DFT results

compound	space group	system	method	remark	substitution energy E_sub [eV]
yttrium orthoaluminate	Pnma	mercury replacing aluminum (Hg_Al), 1 out of 8	DFT-r2SCAN	-	10.80
Mg2Ni3In3	P63/mcm	cadmium replacing indium (Cd_In), 1 out of 12	DFT-HSE06	doubtful: it includes the strain energy of another functional's geometry	0.54
RbHS	R3m	Cs substituting for Rb, 1 in 12	DFT-HSE06	doubtful: it includes the strain energy of another functional's geometry	-0.01
TiMo5Al2	P-4m2	germanium replacing aluminum (Ge_Al), 1 out of 8	DFT-r2SCAN	-	-0.16
Zn2HfO4	Imma	cadmium replacing zinc (Cd_Zn) (4-fold site), 1 out of 8	DFT-PBEsol	-	0.78
D022 TaPd3	I4/mmm	gold replacing palladium (Au_Pd) (site 2 of 2), 1 out of 27	DFT-r2SCAN	-	0.52
2H-tantalum diselenide	P63/mmc	platinum replacing tantalum (Pt_Ta), 1 out of 8	SG4	doubtful: it includes the strain energy of another functional's geometry	1.71
NbO	Pm-3m	Cu substituting for Nb, 1 in 12	N12	-	2.43
magnesium telluride	R-3m	bismuth replacing tellurium (Bi_Te), 1 out of 14	rVV10	-	2.28
Ca5Al4	C2/m	silicon replacing aluminum (Si_Al) (next to 1 Al), 1 out of 16	DFT-PBEsol	-	-0.85
pyrochlore yttrium iridate	-	antimony replacing iridium (Sb_Ir), 1 out of 8	r²SCAN+SOC	-	-2.18
Hf4Zr2CN5	C2/m	oxygen replacing nitrogen (O_N) (site 2 of 3), 1 out of 15	DFT (LDA)	doubtful: it includes the strain energy of another functional's geometry	-1.08
HfNi2ZnAl4	I4/mmm	tungsten replacing hafnium (W_Hf), 1 out of 4	GAM	doubtful: it includes the strain energy of another functional's geometry	1.12
AlSnO3	P-31m	zinc replacing aluminum (Zn_Al), 1 out of 6	DFT-r2SCAN	-	6.63
HgGeF6	R-3	zinc replacing mercury (Zn_Hg), 1 out of 4	vdW-DF3-opt1	-	-2.46
ZrGe2N4	R3m	iron replacing germanium (Fe_Ge) (3-fold site), 1 out of 8	DFT-HSE06	doubtful: it includes the strain energy of another functional's geometry	1.47